{"compound": "amorphous HfO2 with 6.7 OH per nm²", "system": "GaCl3 adsorbed on a full inhibitor layer of aniline (bound by aniline + OH* → C6H6N* + H2O; 4.2 per nm²), less one molecule per cell,, 1.19 nm² cell, gas at 10 Pa", "method": "transition-state theory on HSE06-D3(BJ)//r2SCAN+rVV10", "remark": "not checked against measurements; one patch of a glass that a learned potential made; with estimated vibrations", "log₁₀ of the equilibrium fractional surface coverage of the undissociated molecule at 250 °C, reactions excluded": -1.9}
{"compound": "amorphous SiO2 with 4.1 OH per nm²", "system": "bis(hexafluoroacetylacetonato)copper adsorbed, 2.90 nm² cell, gas at 10 Pa", "method": "transition-state theory on ωB97M-V//r2SCAN+rVV10", "remark": "not checked against measurements; one patch of a glass that a learned potential made; the slab has a lower form", "log₁₀ of the equilibrium fractional surface coverage of the undissociated molecule at 250 °C, reactions excluded": -1.8}
{"compound": "pristine Cu(111)", "system": "HfCl4 adsorbed on a full inhibitor layer of phenol (bound by phenol → C6H5O* + ½ H2; 4.7 per nm²), less one molecule per cell,, 1.48 nm² supercell, gas pressure 10 Pa", "method": "transition-state theory on rev-vdW-DF2//r2SCAN+rVV10", "remark": "not checked against measurements; the inhibitors move aside, over an unknown barrier; with estimated vibrations", "log₁₀ of the equilibrium fractional surface coverage of the undissociated molecule at 250 °C, reactions excluded": -9.1}
{"compound": "clean TiN(100) surface", "system": "H2O adsorbed on a full inhibitor layer of trimethoxy(propyl)silane (bound by Si(nPr)(OMe)3 → SiC5H13O2* + CH3O*; 1.7 per nm²), 1.78 nm² supercell, gas pressure 10 Pa", "method": "transition-state theory on r2SCAN+rVV10", "remark": "this method missed its lab check on layers' densities and losses", "log₁₀ of the equilibrium fractional surface coverage of the undissociated molecule at 250 °C, reactions excluded": -6.2}
{"compound": "amorphous Al2O3 with 7.2 OH/nm²", "system": "WOCl4 adsorbed on a full inhibitor layer of aniline (bound by aniline + OH* → C6H6N* + H2O; 4.5 per nm²), less one molecule per cell,, 1.11 nm² supercell, gas pressure 10 Pa", "method": "transition-state theory on rev-vdW-DF2//r2SCAN+rVV10", "remark": "not checked against measurements; one patch of a glass that a learned potential made; the slab has a lower form; with estimated vibrations", "log₁₀ of the equilibrium fractional surface coverage of the undissociated molecule at 400 °C, reactions excluded": -9.5}
{"compound": "bare Ru(0001)", "system": "dicobalt hexacarbonyl tert-butylacetylene adsorbed on a full inhibitor layer of aniline (bound by aniline → C6H6N* + ½ H2; 1.9 per nm²), less one molecule per cell,, 1.57 nm² cell, gas at 10 Pa", "method": "transition-state theory on r2SCAN+rVV10", "remark": "not checked against measurements; with estimated vibrations", "log₁₀ of the equilibrium fractional surface coverage of the undissociated molecule at 250 °C, reactions excluded": 0.0}
{"compound": "pristine W(110)", "system": "tris(cyclopentadienyl)lanthanum adsorbed on a full inhibitor layer of butanethiol (bound by BuSH → C4H9S* + ½ H2; 6.1 per nm²), 1.48 nm² supercell, gas pressure 10 Pa", "method": "transition-state theory on rev-vdW-DF2//r2SCAN+rVV10", "remark": "not checked against measurements; with estimated vibrations", "log₁₀ of the equilibrium fractional surface coverage of the undissociated molecule at 250 °C, reactions excluded": -9.3}
{"compound": "amorphous Si3N4 with 4.3 NH2 and 4.3 NH per nm²", "system": "HfCl4 adsorbed on a full inhibitor layer of phenol (bound by phenol → C6H5O* + H*; 1.7 per nm²), less one molecule per cell,, 1.16 nm² cell, gas at 10 Pa", "method": "transition-state theory on HSE06-D3(BJ)//r2SCAN+rVV10", "remark": "not checked against measurements; one patch of a glass that a learned potential made; the slab has a lower form; with estimated vibrations", "log₁₀ of the equilibrium fractional surface coverage of the undissociated molecule at 250 °C, reactions excluded": 0.0}
{"compound": "pristine Mo(110)", "system": "Mo(CO)6 adsorbed on a full inhibitor layer of N,N-dimethylaniline (bound by PhNMe2 → C8H10N* + ½ H2; 2.0 per nm²), 1.54 nm² supercell, gas pressure 10 Pa", "method": "transition-state theory on r2SCAN+rVV10", "remark": "not checked against measurements; with estimated vibrations", "log₁₀ of the equilibrium fractional surface coverage of the undissociated molecule at 250 °C, reactions excluded": -7.4}
{"compound": "pristine Co(0001)", "system": "H2O adsorbed on a full inhibitor layer of 3-hexyne (bound by hexyne → C6H9* + ½ H2; 3.4 per nm²), 1.47 nm² supercell, gas pressure 10 Pa", "method": "transition-state theory on optB88-vdW//r2SCAN+rVV10", "remark": "r2SCAN+rVV10 missed its lab check on layers' densities and losses", "log₁₀ of the equilibrium fractional surface coverage of the undissociated molecule at 250 °C, reactions excluded": -7.5}
{"compound": "Si(110) at 1 ML H coverage (one H on every top-layer Si)", "system": "GeCl4 adsorbed, 1.25 nm² supercell, gas pressure 10 Pa", "method": "transition-state theory on ωB97M-V//r2SCAN+rVV10", "remark": "not checked against measurements", "log₁₀ of the equilibrium fractional surface coverage of the undissociated molecule at 250 °C, reactions excluded": -9.0}
{"compound": "bare Rh(111)", "system": "tetrakis(dimethylamido)hafnium adsorbed on a full inhibitor layer of aniline (bound by aniline → C6H6N* + ½ H2; 3.0 per nm²), less one molecule per cell,, 0.99 nm² cell, gas at 10 Pa", "method": "transition-state theory on optB88-vdW//r2SCAN+rVV10", "remark": "not checked against measurements; its electronic state is in doubt; r2SCAN+rVV10's magnetism here may be an artefact; with estimated vibrations", "log₁₀ of the equilibrium fractional surface coverage of the undissociated molecule at 250 °C, reactions excluded": -4.8}
{"compound": "hydroxylated hexagonal La2O3(0001) (10.0 OH/nm²)", "system": "tetrakis(dimethylamido)hafnium adsorbed on a full inhibitor layer of aniline (bound by aniline + OH* → C6H6N* + H2O; 3.3 per nm²), less one molecule per cell,, 1.20 nm² supercell, gas pressure 10 Pa", "method": "transition-state theory on r2SCAN+rVV10", "remark": "not checked against measurements; the slab has a lower form; the surface has many forms, and lower ones may exist; with estimated vibrations", "log₁₀ of the equilibrium fractional surface coverage of the undissociated molecule at 250 °C, reactions excluded": -7.2}
{"compound": "bare W2N(001) with the tetragonal β-Mo2N structure", "system": "HfCl4 adsorbed, 1.46 nm² supercell, gas pressure 10 Pa", "method": "transition-state theory on rev-vdW-DF2//r2SCAN+rVV10", "remark": "not checked against measurements; its electronic state is in doubt; the slab has a lower form", "log₁₀ of the equilibrium fractional surface coverage of the undissociated molecule at 250 °C, reactions excluded": 0.0}